r²SCAN gives cobalt at a Σ7 (321)[-111] symmetrical tilt grain boundary in face-centered cubic rhodium (substituting for Rh, 3.7 solute atoms per nm²) a minimum Co-Rh internuclear distance of 2.40 angstrom, a QTAIM (Bader) atomic charge of the Co solute of 0.40 e, a segregation-induced normal expansion of the grain boundary, relative to the undecorated boundary of -0.11 angstrom and a local magnetic moment on the Co solute of 2.08 Bohr magnetons.